tetragonal InLiCs2I6 (space group P4/mmm); PBE+D3; theoretical band gap: 0.00 eV
trigonal ordered Mg0.5Zn0.5O (space group P3m1); GGA-PBE; volume: 12.3 Å³/atom
tetragonal Ni4Fe3Mn (space group I4/mmm), +0.5% axial strain in the [001] direction; MACE-MPA-0 (machine-learned potential); volume: 11.5 Å³/atom
orthorhombic Ga6InSb7 (space group Imm2), +0.75% axial strain in the [010] direction; GGA-PBEsol; energy relative to the unstrained cell: 0.362 meV/atom; uniaxial stress, positive in tension: 0.575 GPa